DFT results

formula & symmetry & functional & remark & magnetization M [μ_B/atom] \\
\hline
hexagonal Hf$_2$Fe$_3$Zn & P6$_3$/mmc, No. 194 & DFT-r2SCAN & - & 0.00 \\
cubic Sc$_3$BBi & Pm-3m, No. 221 & DFT-PBE & - & 0.00 \\
monoclinic MgFeInS$_4$ & P2$_1$/m, No. 11 & DFT-r2SCAN & - & 0.00 \\
rhombohedral Ta$_3$As$_2$Te$_2$ & R-3m, No. 166 & r2SCAN+rVV10 & - & 0.00 \\
tetragonal sodium ditungstate & I-4m2, No. 119 & r2SCAN+U & - & 0.00 \\
tetragonal Ag$_3$NiF$_6$ & P4/mmm, No. 123 & r2SCAN+U & - & 0.00 \\
monoclinic lead(II) iodide & P2$_1$/c, No. 14 & DFT-PBE & - & 0.00 \\
tetragonal TiRuOsGe & P4/nmm, No. 129 & DFT-PBE & - & 0.00 \\
orthorhombic Er$_3$Ir$_{11}$B$_4$ & Cmmm, No. 65 & DFT-PBE & 4f moments left out & 0.00 \\
Ru2TiSb & I4/mmm & DFT-r2SCAN & - & 0.25 \\
orthorhombic PbCdO$_3$ & Pnma, No. 62 & DFT-r2SCAN & - & 0.00 \\
rhombohedral Ni$_2$GaSi$_3$ & R3m, No. 160 & DFT-r2SCAN & - & 0.00 \\